First-principles data

compound	space group	case	theory	remark	lattice thermal conductivity (LTC) at T = 200 K [W/m·K]	lattice thermal conductivity (LTC) at T = 400 K [W/m·K]	lattice thermal conductivity (LTC) at T = 600 K [W/m·K]
3C-SiC	F-43m	Rh on C's site, charge +1, no free-carrier scattering, 1e20 defects/cm³	HSE06 (partly with r2SCAN force constants) + T-matrix and Boltzmann transport	the same calculation in r2SCAN missed its lab check on dopants that give free carriers; the defect's scattering is probably a little low; may not be converged in the phonon mesh; from a small supercell, whose images affect the defect strongly	261	176	132